DFT results

When Ca2LaIrO6 (space group P2_1/c) is calculated with DFT-r2SCAN, the quadrupole coupling size (La) is 79.5 MHz and the highest NQR line (La) is 16.5 MHz.
We ran r2SCAN+rVV10 on C2H8N4O4Se (space group P-1) and found that its field gradient Vzz (Se) is -38.9 ×10²¹ V/m² and its field gradient's asymmetry (Se) is 0.37.
We ran DFT-r2SCAN on LaMgRh (space group Pnma) and found that its states at the Fermi level per eV per atom of its element (La 5d) is 0.72, its states at the Fermi level per eV per atom of its element (La 4f) is 0.077 and its states at the Fermi level per eV per atom of its element (Rh 4d) is 0.23.
We ran DFT-r2SCAN on MnFeRhGa (space group P-4m2) and found that its states at the Fermi level is 0.55 per eV per atom.
We ran r2SCAN+U on V2(PO4)3 (space group P21/c) and found that its shear modulus is 56.2 GPa, its Young's modulus is 131 GPa, its Poisson ratio is 0.16, its density is 3.15 g/cm³, its hydrostatic bulk modulus is 61.1 GPa and its universal anisotropy index is 0.38.
When calcium selenogallate (space group Cccm) is calculated with r2SCAN+rVV10, the electrons per atom (filled shells, Ga 4s) is 1.0, the band centre from the valence band top (filled shells, Ga 4s) is -6.76 eV, the electrons per atom (filled shells, Ga 4p) is 1.7, the electrons per atom (filled shells, Se 4p) is 4.7 and the band centre from the valence band top (filled shells, Se 4p) is -2.06 eV.
We ran DFT-r2SCAN on Y2CuB2 (space group Cmmm) and found that its colour CIELAB (L*) is 66, its colour CIELAB (a*) is -1, its colour CIELAB (b*) is -6 and its colour CIELAB (C*) is 6.
We ran DFT-r2SCAN on Ag2MgSnS4 (space group P-42m) and found that its electron effective mass is 0.23 m_e.